Calculated properties

GGA-PBEsol run on Ge4Ta3Zr2 (space group P21/c, monoclinic), (010) facet, 13.9 Å film finished: electronic density of states near the Fermi level (within about 0.2 eV) = 0.476 states/eV per atom
OFR2 run on Rh4Ru (space group R-3m, rhombohedral), (10-11) facet, 9.2 Å film finished: electronic density of states near the Fermi level (within about 0.2 eV) = 1.432 states/eV per atom
r2SCAN+SOC run on GaInSrZn2 (space group I4mm, tetragonal), (100) facet, 4.4 Å film finished: electronic density of states near the Fermi level (within about 0.2 eV) = 0.560 states/eV per atom
r2SCAN+rVV10 run on Ta5Co (space group Cmmm) finished: electronic density of states near the Fermi level (within about 0.2 eV) = 0.851 states/eV per atom
HSEsol run on MnAsS4 (space group C2/m) finished: electronic density of states near the Fermi level (within about 0.2 eV) = 0.134 states/eV per atom, electron spin polarization in an energy window around EF = -20.55 %, maximum spin magnetic moment on a single atom = 3.151 μB
TM run on Mg6Pd2Zn (space group P-3m1, trigonal) finished: electronic density of states near the Fermi level (within about 0.2 eV) = 0.276 states/eV per atom
GGA-PBEsol run on Al2Au6Cu (space group Fmmm, orthorhombic), (001) facet, 18.6 Å film finished: electronic density of states near the Fermi level (within about 0.2 eV) = 0.288 states/eV per atom
HSE run on GeNb3Si2Ti3 (space group P-62m, hexagonal), (10-10) facet, 11.8 Å film finished: electronic density of states near the Fermi level (within about 0.2 eV) = 0.620 states/eV per atom
GGA-PBEsol run on CoIrMo2 (space group P4/mmm, tetragonal), (110) facet, 7.6 Å film finished: electronic density of states near the Fermi level (within about 0.2 eV) = 1.078 states/eV per atom
HISS run on Ca3Y (space group P4/nmm), (100) surface, 9.4 Å film finished: electronic density of states near the Fermi level (within about 0.2 eV) = 1.011 states/eV per atom
r2SCAN+rVV10 run on Mo2IrNiGe2 (space group P-4m2), (001) surface, 12.6 Å film finished: electronic density of states near the Fermi level (within about 0.2 eV) = 0.622 states/eV per atom, electron spin polarization in an energy window around EF = 2.31 %, maximum spin magnetic moment on a single atom = 0.897 μB
r²SCAN run on Al5Fe4Ir, (110) thin film, about 8 Å thick, with Ga for the outermost Al finished: electronic density of states near the Fermi level (within about 0.2 eV) = 0.501 states/eV per atom, electron spin polarization in an energy window around EF = -27.00 %, maximum spin magnetic moment on a single atom = 2.872 μB